First-principles data

Calculations on the NaCl(001) surface (5.6 Å thick film) with r2SCAN yield a specific surface energy of 0.20 J m-2. When it is measured, the surface energy is 0.3 J/m² ((001) face, extrapolated to 0 K, cleavage or contact angle). With LDA, we obtain for the orthorhombic CaAg(001) surface in Cmcm (13.7 Å thick film) (remark: doubtful: it includes the strain energy of another functional's geometry) a specific surface energy of 0.86 J m-2. Calculations on the (100) surface of Li2ScInO4 in I-4m2 (10.6 Å film) with r2SCAN yield a specific surface energy of 0.96 J m-2. Calculations on the tetragonal ScBSe3(100) surface in I-4m2 (5.4 Å thick film) with PET-MAD-S 1.6 (machine-learned potential) yield a specific surface energy of 0.86 J m-2. Calculations on the rhombohedral HgMgSeTe(11-20) surface in R3m (13.5 Å thick film) with PBE+D3(BJ) (remark: doubtful: it includes the strain energy of another functional's geometry) yield a specific surface energy of 0.43 J m-2. With PET-OMAD-S (machine-learned potential), we obtain for the (110) surface of HfGeTe4 in Cmc21 (3.8 Å film) a specific surface energy of 0.46 J m-2. With MACE-MPA-0 (machine-learned potential), we obtain for the orthorhombic TiNiGeSi(100) surface in Pmn2_1 (3.8 Å thick film) a specific surface energy of 1.22 J m-2. Calculations on the trigonal Ga2NAs(11-20) surface in P3m1 (5.4 Å thick film) with RPBE (remark: doubtful: it includes the strain energy of another functional's geometry) yield a specific surface energy of 0.19 J m-2. Calculations on the (100) surface of Sr2Ca2SiGe in Pmn21 (9.8 Å film) with MS2 (remark: doubtful: it includes the strain energy of another functional's geometry) yield a specific surface energy of 0.79 J m-2. Calculations on the (10-10) surface of hcp Ru in P63/mmc (14.0 Å film) with r2SCAN yield a specific surface energy of 3.27 J m-2. Calculations on the hexagonal CuGa2SiN4(11-20) surface in P-6m2 (8.0 Å thick film) with PBE (remark: doubtful: it includes the strain energy of another functional's geometry) yield a specific surface energy of 1.38 J m-2. Calculations on the orthorhombic FeSb2(010) surface in Pnnm (6.4 Å thick film) with SevenNet-0 (machine-learned potential) yield a specific surface energy of 0.92 J m-2.